Calculations on the reaction Al(C₂H₅)Cl₂* → AlCl₂* + C₂H₅* on Al-terminated D0₂₃-ZrAl₃(110) with harmonic transition-state theory on optB88-vdW//rev-vdW-DF2 (remark: the same calculation in rev-vdW-DF2 missed its lab check on barriers; no saddle was found on the path) yield a log10 of the forward rate constant in s⁻¹ (200 °C) of 9.0, a log10 of the forward rate constant in s⁻¹ (300 °C) of 9.7, a log10 of the forward rate constant in s⁻¹ (400 °C) of 10.3, a log10 of the backward rate constant in s⁻¹ (300 °C, per site at unit coverages) of 11.6 and a log10 of the reaction probability per collision from the gas (300 °C) of 0.0.